Simulation summary

Within HSE06, an Al vacancy near the interface of SiO2 on the polar faces of Al0.25Ga0.75N (5.9 Å into the Al0.25Ga0.75N from interface 1, the metal face, (0001), of Al0.25Ga0.75N against SiO2, at a site bonded to 4 N) (remark: one site in one model; a broken-symmetry spin state; this method missed its lab check) is found to have an energy of the 0/-1 transition level relative to the valence-band edge of Al0.25Ga0.75N of 1.09 eV, a CTL (0/-1) depth below the Al0.25Ga0.75N CBM of 2.63 eV, a 0/-1 CTL referenced to the VBM of amorphous SiO2 of 1.99 eV and a conduction band minimum of amorphous SiO2 minus the (0/-1) charge transition level of 5.49 eV.
Within TASK, an N dangling bond (backed by two Si and one Ga) with added F near the interface of Si3N4 on the polar faces of Al0.25Ga0.75N (1.1 Å into the amorphous Si3N4 from interface 1, the metal face, (0001), of Al0.25Ga0.75N against Si3N4) (remark: one site in one model; one charge is only metastable; the glass itself may hold the carrier; a lower structure may be missing; the passivant doesn't stay bonded at the defect; the defect moves or rebonds away from this site; the carrier is trapped on other atoms nearby; the same calculation in HSE06 missed its lab check) is found to have an energy of the +1/-1 transition level relative to the valence-band edge of Al0.25Ga0.75N of 0.38 eV.
Within r2SCAN, an O vacancy with added NH near the interface of Al2O3 on Al0.25Ga0.75N(0001) (0.8 Å into the amorphous Al2O3 from interface 1, the Ga face, (0001), of Al0.25Ga0.75N against Al2O3) (remark: one site in one model; a metastable level in HSE06; the glass itself may hold the carrier; the same calculation in HSE06 missed its lab check) is found to have an energy of the +2/+1 transition level relative to the valence-band edge of Al0.25Ga0.75N of 0.10 eV.